| compound | system | method | adsorbate-induced VL shift vs. the surface before adsorption [eV] |
|---|---|---|---|
| clean m-HfO₂(1̄11) | intact adsorbed NMe3, coverage 0.76 per nm² | r2SCAN on r2SCAN+rVV10 geometries | -0.73 |
| bare Ge(100) in the p(2×2) buckled-dimer reconstruction | intact adsorbed SiHMe3, coverage 0.78 per nm² | r2SCAN on r2SCAN+rVV10 geometries | -0.75 |